Computed values

compound  space group  case  theory  remark  result  expt.
LiFe5O8  F-43m  -  r2SCAN  -  density 4.70 g/cm³; energy above competing phases 75 meV/atom; cohesive energy 5.10 eV/atom  LiFe5O8 (inverse spinel, P4332): density = 4.752 g/cm³
monoclinic LuAlCl6  #5  -  r2SCAN+rVV10  -  calculated band gap 5.22 eV  -
RbLiCrO4  P31c  -  PBE  -  calculated band gap 2.90 eV  -
monoclinic Ge2SiO6  #5  -  r2SCAN+rVV10  -  bulk modulus 46 GPa  -
trigonal Fe2IrH  #164  -  r2SCAN  -  density 12.49 g/cm³; cohesive energy 4.73 eV/atom; states at Fermi level 0.329 per eV per atom  -
rhombohedral Ca2Co3O8  #166  -  r2SCAN  -  volume 11.1 Å³/atom  -
LiLaFeTe3  Cmcm  -  r2SCAN  -  density 6.15 g/cm³; energy above competing phases 135 meV/atom; cohesive energy 3.83 eV/atom  -
tetragonal Hf4Os3Ir2Sb4  #111  no spin  PBE  -  volume 20.0 Å³/atom  -
monoclinic N2S3Cl2  #4  -  r2SCAN+D4  -  volume 22.5 Å³/atom  -
NaSbO2  C2/c  -  r2SCAN  -  formation energy -1.62 eV/atom  -
monoclinic U3Pt3Ga8  #12  -  r2SCAN  -  formation energy -0.64 eV/atom  -
cubic NiBe4Al  #216  -  r2SCAN  -  density 3.74 g/cm³; energy above competing phases -46 meV/atom; cohesive energy 4.21 eV/atom; states at Fermi level 0.21 per eV per atom  -
hexagonal BaIn2  #194  -  r2SCAN  -  magnetic moment 0.00 μB/atom  -
hexagonal Pd3Bi2  #187  -  r2SCAN  -  formation energy -0.18 eV/atom  -
trigonal ZnTh3P2N8  #147  -  r2SCAN  -  formation energy -1.33 eV/atom  -
rhombohedral Cs3Zn2CoF9  #166  -  r2SCAN+U  -  formation energy -2.75 eV/atom  -
half-Heusler ZrCoSb  #216  -  HSE06  -  calculated least direct gap 2.53 eV  -
tetragonal YbHf2Ta3Ge3  #139  -  r2SCAN  the magnetic order is undecided  largest atomic moment 0.22 μB; magnetisation 0.02 T; size of the spin polarisation at Fermi level 47 %; lead of parallel spins over the best other order 0.0 meV per magnetic atom  -
zircon-type TaBO4  -  -  r2SCAN  -  density 8.00 g/cm³; energy above competing phases -64 meV/atom  density = 7.86 g/cm³ (behierite)
monoclinic TlAgCuF5  #15  -  r2SCAN  -  magnetic moment 0.00 μB/atom  -
orthorhombic TlMn2CrO6  #63  -  r2SCAN+rVV10  -  volume 13.9 Å³/atom  -
hexagonal CsAuTe  #194  -  r2SCAN+rVV10  -  formation energy -0.77 eV/atom  -
half-Heusler ZrPtSn  -  -  HSE06  -  calculated band gap 1.32 eV  -
monoclinic LiV4O5  #12  -  r2SCAN  -  magnetic moment 0.00 μB/atom  -